Calculated properties

| formula | case | method | remark | result |
|---|---|---|---|---|
| aqueous cleavage of the Si-H bond of SiH(NH2)2-H (a cluster model of hydrogen-rich nitride or polysilazane) by HF | 3 added explicit waters, c(etchant) = 1 mol/L, along the associative path | r²SCAN-D4/SMD//B3LYP-D4 | this method missed its lab check; probably overstates the barrier, as another protonated group would leave first | Gibbs energy of activation at 25 °C taken as the largest increase from the reactants or any preceding minimum 77.3 kJ/mol; per-bond log10 TST rate (rate in s⁻¹) for 1 M etchant at T = 25 °C -0.8 |
| amorphous indium-zinc oxide (1:5 In:Zn) | In atom (with a share of the trapped electrons; neighbours O at 2.08, 2.16 and 2.24 Å; nearest metal Zn at 2.68 Å; 1.25 Å from the defect) at an O vacancy (charge 0; the missing O was bonded to 2 In and 2 Zn; nearest metals In at 1.2 Å, Zn at 2.0 Å, In at 2.5 Å, Zn at 2.7 Å and Zn at 3.6 Å) | r²SCAN | not checked against measurements; a learned potential made the glass; with the core hole its sign may differ | initial-state In 1s binding energy relative to the average for indium in the defect-free film 0.31 eV; In 1s binding energy shift in the initial-state approximation, relative to the same atom without the defect 0.08 eV |